Relaxed structures from a DFT study of these cases:
- tris(dimethylamino)silane adsorbed on a full inhibitor layer of butanethiol (bound by BuSH → C4H9S* + ½ H2; 5.7 per nm²) on bare Ru(0001)
- the reaction SiH(NMe2)3 → Si(NMe2)3* + H* (SiH(NMe2)3 = tris(dimethylamino)silane) at a full inhibitor layer of butanethiol (bound by BuSH → C4H9S* + ½ H2; 5.7 per nm²) on bare Ru(0001)
- the reaction [C4H9S]* + SiH(NMe2)3 → NMe2* + [C4H9S]SiH(NMe2)2 (SiH(NMe2)3 = tris(dimethylamino)silane) at a full inhibitor layer of butanethiol (bound by BuSH → C4H9S* + ½ H2; 5.7 per nm²) on bare Ru(0001)
- tris(dimethylamino)silane adsorbed on a full inhibitor layer of butanethiol (bound by BuSH → C4H9S* + ½ H2; 5.7 per nm²), less one molecule per cell, on bare Ru(0001)
- the reaction SiH(NMe2)3 → Si(NMe2)3* + H* (SiH(NMe2)3 = tris(dimethylamino)silane) at a full inhibitor layer of butanethiol (bound by BuSH → C4H9S* + ½ H2; 5.7 per nm²), less one molecule per cell, on bare Ru(0001)
- the reaction [C4H9S]* + SiH(NMe2)3 → NMe2* + [C4H9S]SiH(NMe2)2 (SiH(NMe2)3 = tris(dimethylamino)silane) at a full inhibitor layer of butanethiol (bound by BuSH → C4H9S* + ½ H2; 5.7 per nm²), less one molecule per cell, on bare Ru(0001)

They can include metastable forms and reference structures, such as a clean host or a free molecule. Learned potentials proposed many of the starting structures, and made any amorphous part.

A slab (C42H100N3Ru100S9Si), relaxed in r2SCAN+rVV10 with the first 50 atoms held:
255
Lattice="13.485 0 0 -6.7425 11.6784 0 0 0 32.5" pbc="T T F"
Ru 0 1.557 6
Ru 2.697 1.557 6
Ru 5.394 1.557 6
Ru 8.091 1.557 6
Ru 10.788 1.557 6
Ru -1.349 3.893 6
Ru 1.348 3.893 6
Ru 4.045 3.893 6
Ru 6.742 3.893 6
Ru 9.439 3.893 6
Ru -2.697 6.229 6
Ru 0 6.229 6
Ru 2.697 6.229 6
Ru 5.394 6.229 6
Ru 8.091 6.229 6
Ru -4.046 8.564 6
Ru -1.349 8.564 6
Ru 1.348 8.564 6
Ru 4.045 8.564 6
Ru 6.742 8.564 6
Ru -5.394 10.9 6
Ru -2.697 10.9 6
Ru 0 10.9 6
Ru 2.697 10.9 6
Ru 5.394 10.9 6
Ru 1.348 0.779 8.126
Ru 4.045 0.779 8.126
Ru 6.742 0.779 8.126
Ru 9.439 0.779 8.126
Ru 12.136 0.779 8.126
Ru 0 3.114 8.126
Ru 2.697 3.114 8.126
Ru 5.394 3.114 8.126
Ru 8.091 3.114 8.126
Ru 10.788 3.114 8.126
Ru -1.349 5.45 8.126
Ru 1.348 5.45 8.126
Ru 4.045 5.45 8.126
Ru 6.742 5.45 8.126
Ru 9.439 5.45 8.126
Ru -2.697 7.786 8.126
Ru 0 7.786 8.126
Ru 2.697 7.786 8.126
Ru 5.394 7.786 8.126
Ru 8.091 7.786 8.126
Ru -4.046 10.121 8.126
Ru -1.349 10.121 8.126
Ru 1.348 10.121 8.126
Ru 4.045 10.121 8.126
Ru 6.742 10.121 8.126
Ru 2.69 1.568 10.25
Ru 5.387 1.556 10.237
Ru 8.088 1.551 10.239
Ru 10.783 1.559 10.239
Ru -1.358 3.894 10.247
Ru 1.357 3.883 10.249
Ru 6.734 3.9 10.245
Ru -2.701 6.234 10.231
Ru -0.008 6.221 10.23
Ru 8.09 6.23 10.243
Ru -4.051 8.569 10.239
Ru -1.347 8.557 10.241
Ru 1.355 8.555 10.247
Ru 4.052 8.564 10.235
Ru -2.708 10.902 10.239
Ru 0.003 10.905 10.244
Ru 2.702 10.9 10.231
Ru 0.009 1.553 10.258
Ru 4.041 3.893 10.256
Ru 9.445 3.895 10.25
Ru 2.698 6.231 10.258
Ru 5.4 6.24 10.252
Ru 6.737 8.571 10.269
Ru -5.392 10.902 10.265
Ru 5.397 10.9 10.259
Ru 1.353 0.784 12.345
Ru 4.052 0.773 12.293
Ru 6.773 0.773 12.315
Ru 9.432 0.768 12.294
Ru 12.128 0.782 12.314
Ru -0.006 3.134 12.316
Ru 5.398 3.097 12.313
Ru 8.072 3.15 12.295
Ru 10.776 3.114 12.317
Ru -1.337 5.438 12.301
Ru 4.047 5.424 12.315
Ru 9.413 5.435 12.322
Ru 1.333 5.477 12.296
Ru 6.755 5.464 12.284
Ru -2.679 7.746 12.307
Ru 0.006 7.792 12.313
Ru 2.701 7.771 12.322
Ru 5.428 7.77 12.35
Ru 8.085 7.775 12.32
Ru -4.018 10.122 12.327
Ru -1.339 10.116 12.298
Ru 1.34 10.131 12.311
Ru 4.043 10.114 12.314
Ru 2.686 3.145 12.353
Ru 6.748 10.174 12.351
S 5.365 1.497 14.045
S -4.023 8.49 14.019
S 4.024 8.568 14.022
S 0.014 9.313 14.035
S 10.659 1.569 14.062
S -0.149 4.615 14.113
S 3.603 4.292 14.294
S 8.508 4.403 14.255
S -5.875 11.313 14.321
H 6.241 4.664 15.137
H 7.115 6.208 15.135
H 2.083 5.989 15.223
H -0.128 1.606 15.317
H -2.189 4.298 15.315
H 8.683 1.414 15.393
C 7.2 5.141 15.362
H 3.516 1.705 15.502
C -0.07 0.562 15.631
C -1.175 4.53 15.644
C 2.858 5.333 15.626
H 12.4 0.159 15.67
C 4.509 1.277 15.665
C 9.736 1.277 15.652
H 4.398 0.195 15.784
H -1.56 6.622 15.845
C -4.479 8.223 15.782
H 7.93 8.411 15.812
C 3.862 8.842 15.841
H 9.913 0.218 15.861
H 3.709 5.946 15.943
C 0.196 9.147 15.851
H 5.827 9.669 15.933
H 3.277 9.76 15.935
H 9.188 7.158 15.957
H 1.051 8.486 16.006
H -0.421 11.166 16.088
H -0.783 3.69 16.224
H 3.274 8.009 16.233
H -0.704 8.633 16.193
H 1.304 10.943 16.19
C -1.1 5.819 16.434
H 5.727 7.992 16.429
H 1.394 4.041 16.525
C 5.219 8.959 16.504
H -3.915 10.151 16.523
C 0.349 10.509 16.496
H 9.921 3.193 16.574
H -0.05 6.097 16.576
H 5.226 3.017 16.677
H -2.671 8.924 16.722
H 6.284 1.624 16.837
C 5.231 1.93 16.823
C 10.165 2.154 16.804
C 2.367 4.477 16.78
C 7.635 4.892 16.799
C -3.751 9.099 16.779
H 1.664 0.799 16.879
H 11.249 2.102 16.928
H 3.049 3.631 16.919
H 8.684 5.193 16.913
C 0.648 0.395 16.961
H 7.607 3.816 17.005
H -5.98 11.005 17.178
H 6.843 6.71 17.599
H 5.745 5.35 17.727
H -2.866 5.669 17.665
C 6.799 5.64 17.826
C -1.778 5.685 17.798
H -0.137 2.147 17.934
H 1.698 6.168 17.947
H 8.396 1.814 17.983
C 5.116 9.4 17.965
H 4.514 10.317 18.01
C 0.25 10.468 18.017
C -0.082 1.068 18.121
C 9.484 1.749 18.109
H 3.497 1.77 18.086
C 2.283 5.25 18.093
H 12.369 0.709 18.152
C 4.573 1.571 18.152
H -1.519 4.714 18.236
C -4.259 8.812 18.192
H 8.135 8.925 18.199
H 4.67 0.492 18.316
H 9.701 0.695 18.325
H -1.572 7.778 18.334
H 6.109 9.682 18.328
H -0.736 10.084 18.302
H 3.291 5.58 18.371
H -4.068 7.761 18.436
H 1.268 8.585 18.388
H 2.326 9.996 18.368
H 0.298 11.495 18.398
H 3.558 7.99 18.543
C 1.34 9.638 18.672
C -1.381 6.792 18.763
C 4.528 8.345 18.894
H 0.656 4.128 18.985
H -0.314 6.737 18.991
H 5.189 7.479 18.964
H -3.826 10.765 19.021
H 9.74 3.677 19.057
H 5.013 3.411 19.207
C 1.682 4.424 19.22
C 5.163 2.334 19.327
C 9.923 2.623 19.276
C 7.285 5.409 19.251
H -2.571 9.565 19.332
C -3.65 9.713 19.256
H 6.241 2.159 19.401
H 2.259 3.509 19.378
H 8.31 5.77 19.371
C 0.574 0.813 19.471
H 1.613 1.151 19.478
H 10.993 2.506 19.469
H 7.279 4.347 19.503
H -1.928 6.728 19.708
H -6.167 11.424 19.708
H 1.291 9.694 19.761
H 4.382 8.741 19.9
H 6.663 5.93 19.983
H 9.389 2.376 20.196
H 1.664 4.972 20.163
H -4.079 9.514 20.241
H 0.05 1.334 20.275
H 4.712 2.035 20.276
H 4.225 10.978 20.397
H -0.886 11.209 20.53
H 2.619 11.669 20.669
H 0.95 7.188 20.883
H 2.553 7.921 21.072
H -0.689 9.599 21.237
C 3.527 11.333 21.168
H 7.291 1.426 21.496
C -0.715 10.666 21.468
C 1.726 7.462 21.614
H 10.741 0.523 21.655
H 2.086 6.532 22.075
H 5.091 9.316 22.082
N 3.216 10.282 22.109
H -1.584 10.855 22.118
N 0.525 11.075 22.088
C 7.317 0.809 22.405
N 1.223 8.369 22.619
H -0.728 7.567 22.807
C 4.383 9.759 22.793
Si 1.667 10.01 22.8
H 8.239 1.048 22.941
H 6.472 1.116 23.037
C 0.152 7.814 23.418
H 4.919 10.541 23.351
H 4.091 8.981 23.501
H 0.471 6.894 23.926
H -0.162 8.527 24.183
H 1.722 10.272 24.272

A slab (C42H100N3Ru100S9Si), relaxed in r2SCAN+rVV10 with the first 50 atoms held:
255
Lattice="13.485 0 0 -6.7425 11.6784 0 0 0 32.5" pbc="T T F"
Ru 0 1.557 6
Ru 2.697 1.557 6
Ru 5.394 1.557 6
Ru 8.091 1.557 6
Ru 10.788 1.557 6
Ru -1.349 3.893 6
Ru 1.348 3.893 6
Ru 4.045 3.893 6
Ru 6.742 3.893 6
Ru 9.439 3.893 6
Ru -2.697 6.229 6
Ru 0 6.229 6
Ru 2.697 6.229 6
Ru 5.394 6.229 6
Ru 8.091 6.229 6
Ru -4.046 8.564 6
Ru -1.349 8.564 6
Ru 1.348 8.564 6
Ru 4.045 8.564 6
Ru 6.742 8.564 6
Ru -5.394 10.9 6
Ru -2.697 10.9 6
Ru 0 10.9 6
Ru 2.697 10.9 6
Ru 5.394 10.9 6
Ru 1.348 0.779 8.126
Ru 4.045 0.779 8.126
Ru 6.742 0.779 8.126
Ru 9.439 0.779 8.126
Ru 12.136 0.779 8.126
Ru 0 3.114 8.126
Ru 2.697 3.114 8.126
Ru 5.394 3.114 8.126
Ru 8.091 3.114 8.126
Ru 10.788 3.114 8.126
Ru -1.349 5.45 8.126
Ru 1.348 5.45 8.126
Ru 4.045 5.45 8.126
Ru 6.742 5.45 8.126
Ru 9.439 5.45 8.126
Ru -2.697 7.786 8.126
Ru 0 7.786 8.126
Ru 2.697 7.786 8.126
Ru 5.394 7.786 8.126
Ru 8.091 7.786 8.126
Ru -4.046 10.121 8.126
Ru -1.349 10.121 8.126
Ru 1.348 10.121 8.126
Ru 4.045 10.121 8.126
Ru 6.742 10.121 8.126
Ru 5.388 1.557 10.236
Ru 8.088 1.551 10.242
Ru 10.781 1.56 10.239
Ru -1.359 3.894 10.248
Ru 1.359 3.881 10.248
Ru 6.734 3.9 10.246
Ru -2.701 6.234 10.233
Ru -0.009 6.222 10.229
Ru 8.09 6.23 10.242
Ru -4.051 8.571 10.24
Ru -1.345 8.557 10.243
Ru 1.355 8.554 10.248
Ru 4.053 8.565 10.235
Ru -2.707 10.901 10.238
Ru 0.005 10.905 10.245
Ru 2.703 10.901 10.233
Ru 0.011 1.555 10.258
Ru 2.691 1.569 10.251
Ru 4.041 3.892 10.254
Ru 9.447 3.896 10.251
Ru 2.698 6.231 10.256
Ru 5.4 6.242 10.253
Ru 6.736 8.572 10.273
Ru -5.39 10.903 10.265
Ru 5.399 10.899 10.256
Ru 1.354 0.785 12.343
Ru 4.056 0.772 12.293
Ru 6.771 0.774 12.316
Ru 9.436 0.768 12.296
Ru 12.127 0.782 12.312
Ru -0.004 3.138 12.315
Ru 5.397 3.095 12.313
Ru 10.776 3.112 12.321
Ru 8.073 3.153 12.297
Ru -1.336 5.438 12.303
Ru 4.048 5.421 12.312
Ru 9.412 5.434 12.325
Ru 1.335 5.477 12.292
Ru 6.754 5.468 12.282
Ru -2.679 7.747 12.31
Ru 0.008 7.789 12.316
Ru 2.703 7.77 12.322
Ru 8.089 7.775 12.32
Ru -4.018 10.122 12.328
Ru -1.337 10.117 12.298
Ru 1.344 10.132 12.312
Ru 4.047 10.115 12.314
Ru 2.687 3.146 12.354
Ru 5.428 7.769 12.353
Ru 6.749 10.178 12.353
S -4.027 8.495 14.023
S 4.017 8.57 14.026
S 0.017 9.311 14.034
S 5.363 1.501 14.053
S 10.656 1.569 14.076
S -0.156 4.612 14.116
S 3.589 4.302 14.296
S 8.491 4.406 14.264
S -5.86 11.337 14.327
H 6.199 4.631 15.077
H 7.036 6.194 15.092
H 2.079 6.032 15.183
H -0.011 1.698 15.266
H -2.196 4.216 15.29
C 7.14 5.13 15.328
H 8.643 1.387 15.361
H 3.494 1.713 15.484
C 0 0.665 15.618
C 9.692 1.257 15.642
C -1.192 4.473 15.632
C 2.86 5.39 15.599
H 12.452 0.316 15.681
C 4.48 1.275 15.66
H 4.359 0.193 15.773
H 9.875 0.197 15.842
C -4.558 8.225 15.766
H 7.858 8.448 15.755
C 3.814 8.882 15.836
H 3.717 6.015 15.874
H -1.634 6.552 15.869
H 9.069 7.154 15.934
C 0.141 9.126 15.855
H 3.128 9.731 15.891
H 5.676 9.919 15.876
H 0.979 8.447 16.034
H -0.388 11.179 16.029
H -0.782 3.634 16.2
H -0.781 8.625 16.159
H 3.323 8.004 16.259
H 1.3 10.867 16.331
C -1.17 5.745 16.449
H 5.761 8.279 16.472
C 5.147 9.185 16.489
H -3.951 10.125 16.549
C 0.294 10.481 16.519
H 9.84 3.168 16.583
H 1.428 4.114 16.57
H -0.132 6.046 16.632
H 5.223 3.003 16.669
H 1.751 0.875 16.846
C 5.187 1.92 16.832
C 10.089 2.128 16.812
C 2.388 4.592 16.8
C 7.521 4.906 16.782
H -2.764 8.847 16.783
C -3.838 9.065 16.8
C 0.723 0.509 16.946
H 6.227 1.579 16.885
H 11.171 2.088 16.958
H 3.095 3.779 16.996
H 7.553 3.83 16.989
H 8.539 5.277 16.952
H -5.937 11.122 17.19
H 6.523 6.656 17.508
H 5.562 5.197 17.632
H -2.969 5.491 17.603
C -1.89 5.55 17.782
C 6.578 5.592 17.761
H 1.661 6.34 17.837
H -0.007 2.311 17.871
C 4.997 9.693 17.923
H 4.298 10.54 17.927
H 8.3 1.754 17.953
H 3.412 1.875 18.039
C 0.012 10.448 18.016
H 12.467 0.904 18.142
C 0.024 1.237 18.091
C 4.469 1.607 18.141
C 9.386 1.712 18.102
C 2.274 5.455 18.054
H -1.609 4.58 18.207
C -4.411 8.781 18.188
H 7.99 8.952 18.162
H -1.016 10.102 18.176
H 4.489 0.525 18.311
H 9.618 0.662 18.328
H 3.27 5.837 18.308
H 5.956 10.098 18.259
H -1.766 7.636 18.373
H -4.282 7.716 18.414
H 0.049 11.474 18.401
H 0.961 8.544 18.472
H 3.572 8.202 18.633
H 2.001 9.951 18.702
C -1.585 6.644 18.793
C 0.977 9.583 18.811
C 4.536 8.632 18.913
H 0.685 4.342 19.024
H 5.259 7.815 18.966
H 9.554 3.642 19.069
H -0.537 6.608 19.104
H -3.893 10.689 19.076
H 4.995 3.42 19.199
C 1.694 4.702 19.242
C 7.028 5.435 19.208
C 5.062 2.338 19.336
C 9.783 2.594 19.278
C -3.788 9.623 19.292
C 0.683 1.007 19.444
H 1.731 1.315 19.435
H 7.995 5.922 19.366
H -2.722 9.41 19.401
H 6.119 2.085 19.47
H 10.857 2.525 19.471
H 2.306 3.83 19.487
H 7.145 4.382 19.471
H -2.201 6.545 19.69
H -6.088 11.627 19.716
H 6.316 5.876 19.91
H 4.431 9.049 19.916
H 0.726 9.592 19.874
H 1.639 5.331 20.134
H 0.179 1.569 20.234
H 9.259 2.313 20.194
H 4.543 2.084 20.262
H -4.262 9.429 20.257
H -1.081 11.198 20.51
H 8.047 0.276 20.673
H 2.386 9.516 21.313
H -1.494 8.004 21.387
H 0.257 7.796 21.521
C -1.098 11.113 21.604
C 7.901 0.245 21.763
H -1.769 10.296 21.87
H 5.215 0.37 21.994
H 3.024 8.008 21.99
H 7.534 1.236 22.071
C -0.684 7.699 22.068
N 0.232 10.871 22.126
H 8.872 0.082 22.232
C 2.888 9.085 22.178
H 3.892 9.528 22.246
H -0.831 6.636 22.297
N -0.656 8.495 23.275
N 2.135 9.34 23.385
Si 0.478 9.776 23.431
H -2.757 8.656 23.522
C -1.851 8.361 24.076
H -1.992 7.321 24.399
H 2.85 7.679 24.497
C 2.763 8.773 24.562
H 3.773 9.18 24.695
H 0.228 10.305 24.8
H -1.782 8.986 24.967
H 2.184 9.012 25.456

A slab (C38H91N3Ru100S8Si), relaxed in r2SCAN+rVV10 with the first 50 atoms held:
241
Lattice="13.485 0 0 -6.7425 11.6784 0 0 0 32.5" pbc="T T F"
Ru 0 1.557 6
Ru 2.697 1.557 6
Ru 5.394 1.557 6
Ru 8.091 1.557 6
Ru 10.788 1.557 6
Ru -1.349 3.893 6
Ru 1.348 3.893 6
Ru 4.045 3.893 6
Ru 6.742 3.893 6
Ru 9.439 3.893 6
Ru -2.697 6.229 6
Ru 0 6.229 6
Ru 2.697 6.229 6
Ru 5.394 6.229 6
Ru 8.091 6.229 6
Ru -4.046 8.564 6
Ru -1.349 8.564 6
Ru 1.348 8.564 6
Ru 4.045 8.564 6
Ru 6.742 8.564 6
Ru -5.394 10.9 6
Ru -2.697 10.9 6
Ru 0 10.9 6
Ru 2.697 10.9 6
Ru 5.394 10.9 6
Ru 1.348 0.779 8.126
Ru 4.045 0.779 8.126
Ru 6.742 0.779 8.126
Ru 9.439 0.779 8.126
Ru 12.136 0.779 8.126
Ru 0 3.114 8.126
Ru 2.697 3.114 8.126
Ru 5.394 3.114 8.126
Ru 8.091 3.114 8.126
Ru 10.788 3.114 8.126
Ru -1.349 5.45 8.126
Ru 1.348 5.45 8.126
Ru 4.045 5.45 8.126
Ru 6.742 5.45 8.126
Ru 9.439 5.45 8.126
Ru -2.697 7.786 8.126
Ru 0 7.786 8.126
Ru 2.697 7.786 8.126
Ru 5.394 7.786 8.126
Ru 8.091 7.786 8.126
Ru -4.046 10.121 8.126
Ru -1.349 10.121 8.126
Ru 1.348 10.121 8.126
Ru 4.045 10.121 8.126
Ru 6.742 10.121 8.126
Ru 5.388 1.559 10.236
Ru 8.094 1.555 10.244
Ru 10.789 1.559 10.234
Ru -1.359 3.891 10.243
Ru 6.738 3.9 10.248
Ru -2.706 6.242 10.23
Ru -0.006 6.224 10.232
Ru -4.048 8.569 10.236
Ru 4.052 8.563 10.233
Ru -5.389 10.907 10.249
Ru -2.699 10.905 10.234
Ru 0.004 10.905 10.248
Ru 2.704 10.904 10.236
Ru 0.005 1.545 10.255
Ru 2.684 1.561 10.253
Ru 1.359 3.885 10.252
Ru 4.043 3.89 10.257
Ru 9.445 3.895 10.254
Ru 2.697 6.229 10.264
Ru 5.399 6.235 10.25
Ru 8.093 6.231 10.252
Ru -1.356 8.558 10.256
Ru 1.356 8.556 10.252
Ru 6.745 8.565 10.26
Ru 5.395 10.902 10.263
Ru 1.351 0.777 12.3
Ru 4.027 0.767 12.313
Ru 6.785 0.778 12.314
Ru 9.455 0.767 12.306
Ru 0.01 3.115 12.315
Ru 5.408 3.102 12.317
Ru 10.788 3.099 12.325
Ru 8.086 3.158 12.311
Ru -1.354 5.448 12.292
Ru 4.042 5.419 12.325
Ru 9.427 5.426 12.321
Ru 1.326 5.469 12.307
Ru 6.744 5.466 12.281
Ru -2.697 7.764 12.328
Ru 0 7.799 12.321
Ru 2.701 7.769 12.327
Ru 5.431 7.767 12.339
Ru 8.07 7.791 12.335
Ru -4.04 10.137 12.307
Ru -1.34 10.116 12.307
Ru 1.345 10.132 12.318
Ru 4.049 10.119 12.316
Ru 6.762 10.161 12.286
Ru 12.183 0.747 12.352
Ru 2.697 3.137 12.363
S 5.376 1.497 14.025
S 4.065 8.564 14.011
S 10.742 1.541 14.081
S -0.169 4.622 14.061
S -4.087 8.628 14.068
S 0.013 9.323 14.05
S 3.561 4.283 14.315
S 8.631 4.384 14.275
H 7.031 6.201 14.757
H -4.304 11.399 14.884
H -5.883 10.697 15.066
H 2.268 6.144 15.223
C 7.342 5.281 15.27
H 8.733 1.445 15.353
H -1.959 3.988 15.449
H 6.474 4.623 15.352
H 5.137 10.693 15.49
C 9.764 1.215 15.634
H 3.698 1.837 15.647
C 2.568 5.164 15.604
C -4.919 10.811 15.58
C 4.685 1.377 15.729
C -1.002 4.453 15.689
H -1.788 6.438 15.732
C -4.279 9.45 15.742
H 9.852 0.136 15.778
H 1.496 1.818 15.802
H 1.67 4.568 15.771
C 4.075 8.869 15.829
H 4.558 0.306 15.914
C 0.079 9.111 15.878
H -0.061 1.097 16.142
H 0.833 8.341 16.061
H 3.071 9.243 16.052
H 6.129 9.402 16.141
H -3.263 9.515 16.147
H -0.24 11.202 16.11
H -0.899 8.71 16.159
C 5.144 9.875 16.22
H -0.403 3.756 16.283
H 4.204 7.896 16.306
C -1.181 5.789 16.376
H -4.868 8.767 16.364
H 1.412 10.716 16.373
H 5.639 3.112 16.53
H 8.837 6.241 16.469
H -0.207 6.278 16.494
C 0.939 1.253 16.559
H 10.145 3.073 16.606
C 7.961 5.597 16.621
C 0.376 10.426 16.572
H 4.315 5.79 16.684
H 6.536 1.624 16.787
C 10.205 2.008 16.846
C 5.529 2.052 16.784
C 3.379 5.257 16.881
C -5.121 11.603 16.865
H 11.251 1.791 17.094
H 8.337 4.665 17.066
H 6.589 7.172 17.146
H 3.666 4.249 17.201
H 2.585 0.105 17.354
H 0.852 1.87 17.456
H -2.808 5.12 17.606
C 6.991 6.255 17.594
C 4.928 10.428 17.629
H -5.718 11.029 17.584
H 8.268 1.905 17.748
C -1.845 5.621 17.739
H 6.136 5.589 17.743
H 2.418 6.987 17.717
H 3.911 10.83 17.691
H 5.598 11.28 17.784
H -2.682 7.617 17.86
C 9.306 1.733 18.049
C 2.615 5.948 18.006
H 3.878 2.327 18.128
H 1.631 5.474 18.12
C 0.122 10.389 18.078
C 4.894 1.919 18.165
H 9.369 0.676 18.331
H -0.919 10.097 18.26
H 4.776 0.857 18.41
H -1.236 4.953 18.363
C -2.057 6.945 18.458
H 0.938 8.419 18.514
H 0.227 11.406 18.473
H -1.107 7.454 18.642
H 4.487 8.538 18.607
H 6.174 9.043 18.728
C 5.142 9.403 18.732
H 2.101 9.731 18.681
H 8.469 7.265 18.818
C 1.054 9.455 18.838
H -3.13 10.241 18.839
C 7.64 6.563 18.936
H 5.858 3.672 19.002
H 9.483 3.666 19.011
H -0.539 2.154 19.075
C 9.632 2.61 19.249
H 1.78 3.041 19.211
H 4.352 6.358 19.242
C 5.699 2.619 19.251
C 3.361 5.907 19.333
H 6.682 2.158 19.37
H 8.044 5.653 19.388
H -2.552 6.801 19.42
H -4.691 9.646 19.413
H 10.672 2.489 19.556
H 6.93 6.997 19.643
H 3.503 4.876 19.667
H 4.947 9.828 19.719
C -3.689 9.935 19.734
H 0.859 9.486 19.913
H 12.492 0.808 20.131
C -0.395 1.721 20.074
H 9.001 2.37 20.108
H 2.82 6.443 20.117
H -3.193 9.046 20.146
C 1.852 2.589 20.21
H 5.198 2.578 20.221
N 0.999 1.427 20.313
H 2.894 2.31 20.375
H 4.965 0.015 20.477
N -3.757 10.992 20.719
H -0.805 2.442 20.801
H 1.591 3.373 20.939
H 7.188 10.7 20.86
Si 1.498 0.026 21.179
C -2.463 11.345 21.261
H -1.987 10.481 21.747
H 4.176 0.459 22.003
H 0.592 2.215 22.712
N 1.672 0.426 22.842
H -4.082 10.315 23.297
C 0.983 1.534 23.467
C -4.557 11.153 23.806
H 0.142 1.197 24.09
H 1.663 2.102 24.116
H -5.355 10.754 24.448
H -3.811 11.619 24.464
